First-principles data

HLE16 run on Ca4GeS5 (I4), (100) surface, 17.7 Å film finished: electron affinity = 2.44 eV
rev-vdW-DF2+SOC run on trigonal Mn2CoO6 (P-31m), two-dimensional crystal, 1 layer (remark: doubtful: the run may have ended in a false, metastable or unconverged electronic or spin state) finished: electron affinity = 7.79 eV
r2SCAN run on orthorhombic SnHg3Se4(110) surface (Pmn21), 11.4 Å film finished: electron affinity = 3.79 eV
optPBE-vdW run on tetragonal Rb2PdH2(110) surface (I4/mmm), 9.0 Å film finished: electron affinity = 2.08 eV
r2SCAN run on rutile tin(IV) oxide(101) surface (P42/mnm), 13.3 Å film finished: electron affinity = 6.20 eV; vs measured: SnO2 (P42/mnm): electron affinity 4.3 eV
optB88-vdW run on monoclinic Sr2Ag2ZrS5(010) surface (C2/m), 5.8 Å film finished: electron affinity = 4.72 eV
GAM run on monoclinic SnGe4Si(010) surface (Cm), 8.2 Å film, hydrogen-capped finished: electron affinity = 3.23 eV
PBEsol run on tetragonal Sc2InN3(001) surface (P4/nmm), 13.6 Å film finished: electron affinity = 4.12 eV
HSE06 run on orthorhombic zinc monoselenide(100) surface (Pmmn), 6.0 Å film finished: electron affinity = 3.60 eV; vs measured: ZnSe (F-43m): electron affinity 3.9 eV
r2SCAN run on monoclinic Li2TaO3(010) surface (C2/m), 4.4 Å film finished: electron affinity = 2.49 eV
rVV10 run on monoclinic Sb6STe8 (Cm), two-dimensional crystal, 1 layer (remark: doubtful) finished: electron affinity = 4.71 eV
r2SCAN-L run on Mo3S5Te, sheet (remark: doubtful) finished: electron affinity = 3.84 eV
HISS run on ZrTi2Sn2Se10 (C2/m), sheet, 2 layers finished: electron affinity = 5.30 eV
LDA run on Hf3Ti2S10 (C2/m), sheet, 1 layer finished: electron affinity = 5.89 eV
LDA run on Ga6Se5S, neutral Se vacancy (site 4 of 5) in a sheet, 36-atom cell finished: electron affinity = 4.73 eV
r2SCAN run on rhombohedral Pb5S3Te2(010) surface (R-3m), 8.7 Å film finished: electron affinity = 3.36 eV
TASK run on orthorhombic In3P2As(100) surface (Pmn21), 10.5 Å film finished: electron affinity = 3.39 eV
vdW-DF2 run on BiSF (Pnma), sheet, 1 layer finished: electron affinity = 4.28 eV
r2SCAN run on trigonal RbTlZn2Sb2(11-20) surface (P-3m1), 6.8 Å film finished: electron affinity = 3.08 eV
HSE06@PBE run on Cd3SSeTe (Imm2), (100) surface, 6.5 Å film finished: electron affinity = 3.89 eV
rSCAN run on orthorhombic K2Ag2GeSe4(001) surface (Fddd), 10.7 Å film finished: electron affinity = 3.15 eV
HSE12 run on rhombohedral HfZrSnS6 (R3), two-dimensional crystal, 3 layers finished: electron affinity = 5.64 eV
WC run on tetragonal Mg2Cd3S5(100) surface (I-4m2), 8.2 Å film finished: electron affinity = 3.82 eV
PBEsol run on orthorhombic BaCu2Se2(001) surface (Pnma), 10.6 Å film finished: electron affinity = 2.21 eV